Simulation summary

When a pair made of Se substituting for P and Cd substituting for In in indium phosphide (charge 0, atom: Se with 3 In at 2.68 Å and 1 Cd at 2.77 Å, part of the defect) is calculated with r²SCAN ΔSCF (remark: such values missed their lab check, which had only other elements; one k-point can split like atoms by about 0.3 eV), the core-level Se 3d binding-energy shift (relative to Se on P's site at charge +1) is -0.43 eV, the initial-state part of the Se 3d shift (relative to Se on P's site at charge +1) is -0.47 eV and the final-state (screening) part of the Se 3d shift (relative to Se on P's site at charge +1) is 0.04 eV. When HCOOH adsorbate on Ru(0001) with a preadsorbed chd density of 1.9 nm⁻² (1.59 nm² cell, chd: 1,3-cyclohexadiene) is calculated with RPBE//rev-vdW-DF2 (remark: the same calculation in rev-vdW-DF2 missed its lab check on clean surfaces; the clean surface's cell may differ in width), the change in adsorption energy from the clean surface (positive if weaker) is 0.26 eV. When a Si dangling bond (backed by three O) with added O near the interface of SiO2 on Si0.75Ge0.25(110) strained to Si (d_int = 4.3 Å (in a-SiO2, from interface #2)) is calculated with HISS (remark: one site in one model; shallow levels aren't counted; a lower structure may be missing), the stable charge across the gap of Si0.75Ge0.25 is -1 e. We ran HSE06 on r²SCAN geometries on an O atom (bonded to 4 In; 4.00 Å from the defect) at an O vacancy (charge 0; the missing O was bonded to 3 In and 1 Zn; nearest metals In at 1.9 Å, Zn at 2.3 Å, In at 2.4 Å, In at 2.5 Å and Zn at 2.8 Å) in a-In–Ga–Zn–O with cation ratio In:Ga:Zn = 2:1:3 (remark: such values missed their lab check; a learned potential made the glass; it may ionize in a larger cell) and found that its quadrupole coupling C_Q of ¹⁷O is -2.13 MHz. When a pair made of a S substitutional and a S substitutional in silicon (μ_tot(q = +1) = 1 μB, μ_tot(q = 0) = 0 μB) is calculated with HSE06 hybrid DFT (remark: depends on the cell's size), the transition level above valence band (+1/0) is 1.03 eV and the transition level below conduction band (+1/0) is 0.11 eV. We ran DD-PBE0 on HSE06 geometries on Hg substituting for Si in zincblende SiGe [F-43m, cubic] (an ordered alloy, charge 0, spin 1, about C3v symmetry, nucleus: Hg with 4 Ge at 2.49 to 2.59 Å, part of the defect, 2.59 Å from the atom with the most spin) (remark: the ground state is unsure) and found that its net spin on the atom (in its Voronoi cell) is 0.203 electrons. When polar o-phase (Pca21) ZrO2 containing uncompensated O vacancies at a site concentration of 3.12% (Zr32O62 supercell of a (111) film at +2% biaxial strain, uniform switching path through Pbcm with oxygen crossing the cation planes) is calculated with DFT-LDA (remark: the same calculation in r2SCAN+rVV10 missed its lab check; real films switch at far lower fields), the intrinsic coercive field from the path's steepest slope (forward) is 14.8 MV/cm and the intrinsic coercive field from the path's steepest slope (backward) is 14.4 MV/cm. When a pair made of Si substituting for La and Hf substituting for La in hexagonal lanthanum oxide (charge +2, atom: Hf with 6 O at 2.08 to 2.18 Å, part of the defect) is calculated with HSE06 ΔSCF on r²SCAN geometries (remark: such values missed their lab check, which had only other elements; the frozen core may make Hf's shifts 10 to 20% too large), the core-level Hf 4f binding-energy shift (relative to Hf on La's site at charge +1) is 0.15 eV. We ran TASK on Ti substituting for Si near the interface of SiO2 on Si3N4 (mixed N/O coordination (1 N, 3 O), 1.1 Å inside a-SiO2 from interface 2) (remark: one site in one model; the same calculation in HSE06 missed its lab check) and found that its transition level above valence band of amorphous Si3N4 (0/-1) is 2.58 eV. We ran r²SCAN ΔSCF on r²SCAN+rVV10 geometries on a C atom (bonded to H and 2 C; one of 4 alike) of intact adsorbed benzotriazole on hydroxyl-covered anatase TiO2(001) with a terminal OH density of 4.7 × 10¹⁴ cm⁻² (adsorbate coverage of 0.78 per nm²) (remark: not checked against measurements; the real surface's full reconstruction is left out) and found that its core-level C 1s binding-energy shift (relative to C bonded to H and 2 C in gaseous benzotriazole, a mean over 4 such atoms) is -0.07 eV, its initial-state part of the C 1s shift (relative to C bonded to H and 2 C in gaseous benzotriazole, a mean over 4 such atoms) is 0.92 eV and its final-state (screening) part of the C 1s shift (relative to C bonded to H and 2 C in gaseous benzotriazole, a mean over 4 such atoms) is -0.99 eV. We ran DD-RSH-CAM on As substituting for Ge in triclinic Ge4SeS3 [P-1, triclinic] (ordered alloy, 2i site coordinated by 2 S and 1 Se, mean distance 2.47 Å) (remark: this method missed its lab check) and found that its transition level above valence band (+1/-1) is 1.04 eV and its transition level below conduction band (+1/-1) is 0.53 eV. When the protolytic elimination of CH4 from Sn(CH3)3F + HF to form Sn(CH3)2F2 in the gas phase is calculated with CCSD(T)//ωB97X-D3(BJ), the reaction enthalpy at 298 K is -83.1 kJ/mol. We ran r²SCAN+rVV10 on the reaction Hf(acac)4* + 4 H* (on O) → Hf vacancy holding 4 H + Hf(acac)4(g) at a top Hf atom (originally bonded to 6 O) on bare monoclinic HfO2(-111) (1.31 nm² cell) (remark: not checked against measurements; a state may be metastable; crowded by its periodic images) and found that its desorption energy of the etch product is 4.14 eV. We ran r²SCAN+rVV10 on polar Pca2₁ HfO2 containing Sc on 6.25% of cation sites together with compensating O-site vacancies on 1.56% of O sites (uniform switching through the tetragonal structure, (001) film, ε_biax = +2%, one quasirandom Hf30Sc2O63 cell) (remark: not checked against measurements; the tetragonal structure is no minimum here, so the path may pass by others) and found that its switching barrier is 57.3 meV per formula unit, its energy of the reversed state relative to the start, with the dopants left in place is 6.0 meV per formula unit and its spontaneous polarization (half the charge switched along c) is 43.4 μC/cm². When the Ti-B pair (Ti on Al's site and interstitial B) in Al [Fm-3m] (108-site supercell) is calculated with RPBE on rescaled r²SCAN geometries (remark: not checked against measurements; the interaction reaches far, so further shells and periodic images may matter; only an order of magnitude, with no vibrational entropy), the log10 of the equilibrium pairing constant (the pairs' concentration over the product of the lone atoms', all per host atom, in dilute solution at 100 °C) is 4.6 and the log10 of the equilibrium pairing constant (the pairs' concentration over the product of the lone atoms', all per host atom, in dilute solution at 400 °C) is 3.0. When the reaction NH3(g) + Cl* → NH2* + HCl(g) (exchange with a surface group; the molecule's H atom bonds to the surface group's Cl atom, and the rest of the molecule stays on the surface) at a surface Al atom on otherwise clean AlN(10-10) (H* on a neighboring N, 1.23 nm² periodic cell) is calculated with RPBE//r²SCAN+rVV10 (remark: not checked against measurements; a higher saddle may lie on the way; the barrier may be largely the molecule's release from another site), the activation barrier (from the adsorbed state) is 2.80 eV, the transition-state energy (relative to the separated reactants) is 1.26 eV, the reverse barrier (from the adsorbed products) is 0.24 eV and the overall barrier (largest rise from any state to a later one, desorption included) is 2.89 eV. When polar orthorhombic (Pca21) Hf0.5Zr0.5O2 with Ga on 12.5% of the cation sites and compensating vacancies on 3.12% of the O sites ((111) film at +2% biaxial strain, one quasi-random Hf14Zr14Ga4O62 cell, lowest unconstrained path found for polarization reversal in 32 formula units) is calculated with DFT (PBEsol) (remark: not checked against measurements; the polar phase is strongly distorted), the switching barrier is 52.8 meV per formula unit. When the reaction N-H* + Ti(C5Me5)(OMe)3 → N-Ti(C5Me5)(OMe)2* + MeOH (first ligand exchange) on (0001) surface of β-Si3N4 covered with NH2 (6.0 nm⁻²) and NH (6.0 nm⁻²) (1.50 nm² supercell) is calculated with rev-vdW-DF2//r²SCAN+rVV10 (remark: r2SCAN+rVV10 missed its lab check on barriers), the activation barrier (from the adsorbed state) is 1.40 eV, the transition-state energy (relative to the separated reactants) is 0.59 eV, the reverse barrier (from the adsorbed products) is 0.82 eV and the overall barrier (largest rise from any state to a later one, desorption included) is 1.40 eV. We ran rev-vdW-DF2 on the reaction OC(O)CHC(O)O* → OC(O)CC(O)O* + H* on Pt(111) (remark: this method missed its lab check) and found that its activation barrier from the adsorbed reactant is 0.79 eV. When single Sc atom on freestanding pristine monolayer InSe is calculated with r²SCAN+rVV10 (remark: this method missed its lab check), the energy relative to the free atom (at the transition state for passing through) is -2.18 eV and the energy relative to bulk Sc (at the transition state for passing through) is 2.02 eV. We ran rev-vdW-DF2 on Zr substituting for one Si atom at a depth of 1.5 Å in Si-terminated IrSi(011) (lattice parameters b < a < c) (remark: this method missed its lab check on pure metals; a whole plane shifted sideways, so it may depend on the slab's size) and found that its substitution energy (Zr taken from solid Zr, Si returned to solid Si) is 0.61 eV. When a Ga atom (bonded to 4 O; 3.77 Å from the defect) at interstitial H (charge -1; as H on metal; nearest metals Ga at 1.5 Å, Ga at 2.3 Å, Ga at 2.9 Å, Ga at 3.3 Å and In at 3.4 Å) in amorphous In-Ga oxide (In:Ga = 1:5) is calculated with HSE06 on r²SCAN geometries (remark: such values missed their lab check; a learned potential made the glass; usually not the lowest form at this charge), the quadrupole coupling C_Q of ⁷¹Ga is 19.7 MHz. We ran r2SCAN meta-GGA on TiSi2 (Strukturbericht C54), (131) twin boundary, Mn on Si site (substituted atom: Si, distance to boundary plane: 1.8 Å, area per solute: 0.73 nm², axis convention: a < b < c) (remark: not checked against measurements) and found that its segregation energy from a substitutional site in bulk TiSi2 (negative if bound) is -0.38 eV. When SiF3CH3 adsorbed on the Co/Si termination of CoSi2(110) is calculated with rev-vdW-DF2 (remark: this method missed its lab check), the adsorption energy (negative if bound) is -0.29 eV and the formation energy (against CH4(g), SiH4(g), HF(g) and H2(g)) is -4.16 eV. When the reaction Si-H + HCl → Si-Cl + H2 of one molecule with one Si-H bond in hydrogenated amorphous silicon, with 10% H (modelled as H12Si108) (at the bond with the lowest transition state found) is calculated with r²SCAN+rVV10 (remark: barely checked against measurements; a learned potential made the glass; probably about 0.2 eV too low, to judge by coupled cluster on molecules; a higher saddle may lie on the way), the activation barrier (from the molecule's lowest state beside the bond) is 1.02 eV. We ran RPBE on r²SCAN geometries on Hf substituted at the Ta position in non-crystalline TaC (avg. over sites) (remark: not checked against measurements; a learned potential made the glass; some hops don't start from their lowest state; sites were chosen for an easy hop of the host's atom) and found that its binding energy to a neighbouring Ta vacancy (positive if they attract) is 0.26 eV, its barrier to hop into a neighbouring Ta vacancy is 1.05 eV and its activation energy of the vacancy hop relative to Ta's own (barrier difference less binding) is -0.59 eV. We ran DFT-LDA on yttrium-doped Al0.67Sc0.33N, hexagonal BN-like polymorph with planarity enforced, 16.7% cation-site doping (lattice-matched in plane to wurtzite (0001), biaxially strained by +1%, one SQS supercell (Al24Sc16Y8N48)) (remark: not checked against measurements) and found that its lattice constant a is 3.426 Å and its lattice constant c is 4.505 Å. When Ti substituting for Zn in zincblende zinc sulfide (μ_tot(q = +2) = 0 μB, μ_tot(q = +1) = 1 μB) is calculated with HSE06 + one-dimensional multiphonon theory (remark: other routes probably dominate; such values missed their lab check badly, and real capture can be far faster), the direct multiphonon capture cross-section at 300 K (hole capture at charge +1) is 2.2e-22 cm², the direct multiphonon capture cross-section at 150 K (hole capture at charge +1) is 4.3e-23 cm², the direct multiphonon capture cross-section at 450 K (hole capture at charge +1) is 4.2e-22 cm², the direct multiphonon capture coefficient at 300 K (hole capture at charge +1) is 2.5e-15 cm³/s and the activation energy of the capture cross-section near 300 K (hole capture at charge +1) is 0.05 eV. When the aqueous SiF3-OSi(OH)3 + H3PO4 reaction (Si–O cleavage, SiO2 cluster model) (associative attack at 1 molar etchant, with 6 more water molecules included explicitly) is calculated with LC-ωPBE-D3(BJ)/SMD//B3LYP-D4 (remark: this method missed its lab check; no saddle was found, so a constrained structure stands in for it), the Gibbs energy of the first transition state relative to the separated reactants (Si-O forms, 25 °C) is 26.9 kJ/mol. When an In atom (bonded to 5 O; 3.22 Å from the defect) at an O vacancy (charge 0; the missing O was bonded to 3 In; nearest metals In at 1.7 Å, In at 2.0 Å, In at 2.2 Å, In at 3.2 Å and In at 3.3 Å) in amorphous indium-gallium oxide (2:1 In:Ga) is calculated with r2SCAN meta-GGA (remark: such values missed their lab check, which had only other elements; a learned potential made the glass), the quadrupole coupling C_Q of ¹¹⁵In is 403 MHz and the field-gradient asymmetry η is 0.04. When Os on Ti's site in tetragonal SrTiO3 [I4/mcm] (net spin 2 μB at charge 0 and 1 μB at charge -1) is calculated with r2SCAN meta-GGA (remark: depends on the cell's size; may include a distortion of the host itself; such energies were too low in their lab check), the vertical photoionization energy (electron release from charge -1) is 0.77 eV and the vertical emission energy if radiative (hole capture at charge -1) is 1.53 eV. When a C atom (bonded to 3 H and S) of intact adsorbed MeSH on bare monoclinic HfO2(-111) (coverage 0.76 per nm²) is calculated with r²SCAN+rVV10 (remark: at best metastable, as a reacted form is lower), the bond length C-H is 1.09 Å, the bond length C-S is 1.81 Å and the height above the adsorbate-free surface's top heavy atom is 1.9 Å.